First-principles data

compound, case, functional, remark, energy relative to the bulk monoclinic (P21/c) phase and free H2O at 0 K [meV per cation]
"free-standing ZrO2 slab (parent phase: monoclinic P21/c, orientation: (001), cation layers: 4)", 2 H2O adsorbed on each surface per 27 Å² cell, one-shot HSE06 on r2SCAN+rVV10 orbitals and geometries, not checked against measurements, 10.8
"free-standing Hf0.5Zr0.5O2 slab (parent phase: monoclinic P21/c, orientation: (111), cation layers: 5)", "alternating Hf and Zr planes, 1 H2O adsorbed per 49 Å² cell on each surface", r2SCAN on r2SCAN+rVV10 geometries, not checked against measurements, 264.4